{"formula": "C₂N₂Se₂", "sg": "P2₁2₁2₁", "xc": "CCSD(T) on pairs of molecules (with Hartree-Fock, MP2 and D4 for the rest)", "lattice energy from coupled cluster with singles, doubles and perturbative triples [kJ mol⁻¹]": 101}